compound & symmetry & functional & bulk elastic modulus [GPa] \\
\hline
BaTi$_{2}$P$_{2}$O & P4/mmm & r²SCAN & 84 \\
LaYAsTe & R3m & r²SCAN+rVV10 & 70 \\
Nb$_{4}$SnC$_{2}$As & P$\bar{6}$m2 & r²SCAN & 187 \\
In$_{2}$IrO$_{6}$ & Pnnm & r²SCAN & 118 \\
Ti$_{2}$NiGe$_{2}$ & C2/m & r²SCAN & 154 \\
Y$_{4}$Ge$_{2}$N & I4/mmm & r²SCAN & 89 \\
praseodymium arsenate & I4$_{1}$/a & r²SCAN & 145 \\
DyMgPd & P-62m & r²SCAN & 77 \\
Y$_{2}$Ir$_{6}$B & Fm$\bar{3}$m & r²SCAN & 239 \\
Mg2HfZr & P4mm & r²SCAN & 61 \\
Y$_{2}$Ir$_{3}$Zn & R$\bar{3}$m & r²SCAN & 173 \\
Pd$_{8}$Sn & I4/mmm & r²SCAN & 178 \\